[r2SCAN+DMFT at 600 K with a fixed double counting, paramagnetic] Y12Fe2Ru3Pb in No. 71, double counting: fixed, bands: r2scan, kelvin: 600: paramagnet's gap by DMFT = 0.0 eV, paramagnet's largest lasting local moment along one axis by DMFT = 0.86 μB, largest instantaneous local moment along one axis by DMFT = 1.92 μB
[PBEsol+DMFT at 600 K with a fixed double counting, paramagnetic] CaLaCo2N2 in P-4m2, double counting: fixed, bands: pbesol, kelvin: 600: paramagnet's gap by DMFT = 0.0 eV, mass enhancement by DMFT = 2.68, electronic heat capacity coefficient γ by DMFT, per formula unit = 46.1 mJ/(mol K²), paramagnet's largest lasting local moment along one axis by DMFT = 0.90 μB, largest instantaneous local moment along one axis by DMFT = 1.63 μB